Computed values

At the DFT-PBEsol level, barium difluoride (BaF2) [#225] (CaF2-type, under uniaxial tensile stress along [110]) (remark: past the first instability in r2SCAN) shows a true stress at 17.5% tensile strain of 8.18 GPa, a true stress at 20% tensile strain of 8.53 GPa, a true stress at 22.5% tensile strain of 8.71 GPa, a true stress at 25% tensile strain of 8.75 GPa, a true stress at 27.5% tensile strain of 8.65 GPa and a true stress at 30% tensile strain of 8.46 GPa.

At the DFT-PBEsol level, carborundum (SiC) [#216] (uniaxial strain ⊥ (111), zero transverse strain) shows a true stress at 1.2% tensile strain of 6.39 GPa, a true stress at 3% tensile strain of 15.3 GPa, a true stress at 6% tensile strain of 28.0 GPa, a true stress at 9% tensile strain of 38.0 GPa, a true stress at 12% tensile strain of 44.7 GPa and a true stress at 15% tensile strain of 47.4 GPa.

According to DFT-PBEsol, an ordered alloy with Sb on 1 of 16 W sites in W [Im-3m] (neutral W15Sb cell of symmetry Pm-3m, in tension along [100], other stresses relaxed) has a true stress at 1% tensile strain of 3.14 GPa, a true stress at 2.5% tensile strain of 7.45 GPa, a true stress at 5% tensile strain of 13.6 GPa, a true stress at 7.5% tensile strain of 18.2 GPa, a true stress at 10% tensile strain of 21.4 GPa and a true stress at 12.5% tensile strain of 22.6 GPa.

At the DFT (r2SCAN) level, boron nitride (BN) [#186] (wurtzite phase, under uniaxial tensile stress in the [2-1-10] direction) shows a true stress at 1% tensile strain of 9.21 GPa, a true stress at 2.5% tensile strain of 21.9 GPa, a true stress at 5% tensile strain of 40.3 GPa, a true stress at 7.5% tensile strain of 55.5 GPa, a true stress at 10% tensile strain of 67.7 GPa and a true stress at 12.5% tensile strain of 77.3 GPa.

According to RPBE, platinum dialuminide (PtAl2) [#225] (fluorite phase, relaxed tensile test along [100], constant confining pressure of 4 GPa, σ and ε referenced to the hydrostatically compressed crystal) has a true stress at 1% tensile strain of 0.83 GPa, a true stress at 2.5% tensile strain of 1.98 GPa, a true stress at 5% tensile strain of 3.82 GPa and a true stress at 7.5% tensile strain of 5.46 GPa.

According to RPBE, HfC [Fm-3m] (in tension along [111], other stresses relaxed) (remark: past the first instability in r2SCAN) has a true stress at 32.5% tensile strain of 76.4 GPa, a true stress at 35% tensile strain of 76.7 GPa, a true stress at 37.5% tensile strain of 76.4 GPa and a true stress at 40% tensile strain of 74.9 GPa.

According to DFT (r2SCAN), an ordered alloy with Ag on 1 of 16 Ru sites in Ru [P63/mmc] (neutral Ru15Ag cell of symmetry P-6m2, in tension along [0001], other stresses relaxed) (remark: run without spin, though a magnetic state lies lower at the highest stress) has a true stress at 12.5% tensile strain of 31.5 GPa, a true stress at 15% tensile strain of 31.6 GPa, a true stress at 17.5% tensile strain of 31.3 GPa and a true stress at 20% tensile strain of 30.2 GPa.

According to RPBE, an ordered alloy with C on 1 of 8 In sites in indium monophosphide (InP) [#216] (In7CP8 (R3m), uncharged cell, stretched in the [111] direction with all other strains free to relax) (remark: may be of another magnetic state; the cell distorts with no load, and only one orientation of that was followed) has a true stress at 1% tensile strain of 0.67 GPa, a true stress at 2.5% tensile strain of 1.66 GPa, a true stress at 5% tensile strain of 3.15 GPa, a true stress at 7.5% tensile strain of 4.46 GPa, a true stress at 10% tensile strain of 5.48 GPa and a true stress at 12.5% tensile strain of 6.16 GPa.

According to DFT-PBEsol, RhAl [Pm-3m] (in tension along [110], other stresses relaxed) (remark: past the first instability in r2SCAN) has a true stress at 25% tensile strain of 33.8 GPa, a true stress at 27.5% tensile strain of 33.5 GPa and a true stress at 30% tensile strain of 32.9 GPa.

According to RPBE, scandium trialuminide (Al3Sc) [#221] (L1_2, strain applied along the (110) plane normal, no lateral relaxation) has a true stress at 1.2% tensile strain of 2.01 GPa, a true stress at 3% tensile strain of 4.55 GPa, a true stress at 6% tensile strain of 7.54 GPa, a true stress at 9% tensile strain of 8.98 GPa, a true stress at 12% tensile strain of 9.93 GPa and a true stress at 15% tensile strain of 11.0 GPa.

According to DFT-PBEsol, niobium(IV) carbide (NbC) [#225] ([110] tensile deformation with full transverse and shear relaxation) (remark: past the first instability in r2SCAN) has a true stress at 25% tensile strain of 54.3 GPa, a true stress at 27.5% tensile strain of 57.1 GPa, a true stress at 30% tensile strain of 59.3 GPa, a true stress at 32.5% tensile strain of 60.9 GPa, a true stress at 35% tensile strain of 62.1 GPa and a true stress at 37.5% tensile strain of 62.8 GPa.

According to RPBE, zirconium oxide (ZrO2) [#137] (tetragonal structure, uniaxial tension along [100], other stresses relaxed) (remark: past the first instability in r2SCAN) has a true stress at 2.5% tensile strain of 3.91 GPa, a true stress at 5% tensile strain of 6.98 GPa, a true stress at 6.2% tensile strain of 7.95 GPa, a true stress at 7.5% tensile strain of 8.65 GPa, a true stress at 8.1% tensile strain of 8.80 GPa and a true stress at 8.8% tensile strain of 8.69 GPa.

According to DFT (r2SCAN), zirconium(III) nitride (ZrN) [#225] (uniaxial strain ⊥ (110), zero transverse strain) (remark: past the first instability in r2SCAN) has a true stress at 18% tensile strain of 45.1 GPa, a true stress at 21% tensile strain of 47.3 GPa, a true stress at 24% tensile strain of 48.3 GPa, a true stress at 27% tensile strain of 48.4 GPa, a true stress at 30% tensile strain of 48.1 GPa and a true stress at 33% tensile strain of 47.5 GPa.

At the DFT-PBEsol level, iridium monosilicide (IrSi) [#62] (MnP structure with b < a < c, under uniaxial tensile stress in the [010] direction) (remark: past the first instability in r2SCAN) shows a true stress at 17.5% tensile strain of 12.4 GPa, a true stress at 20% tensile strain of 15.5 GPa, a true stress at 22.5% tensile strain of 18.1 GPa, a true stress at 25% tensile strain of 19.5 GPa, a true stress at 27.5% tensile strain of 19.8 GPa and a true stress at 30% tensile strain of 19.3 GPa.

At the DFT-PBEsol level, cobalt metal (Co) [#225] ([111] tensile deformation with full transverse and shear relaxation) (remark: past the first instability in PBEsol) shows a true stress at 27.5% tensile strain of 41.0 GPa, a true stress at 30% tensile strain of 40.6 GPa and a true stress at 32.5% tensile strain of 40.0 GPa.

According to RPBE, zirconium(IV) carbide (ZrC) [#225] ([110] tensile deformation with full transverse and shear relaxation) (remark: past the first instability in r2SCAN) has a true stress at 30% tensile strain of 48.4 GPa, a true stress at 32.5% tensile strain of 48.1 GPa and a true stress at 35% tensile strain of 47.3 GPa.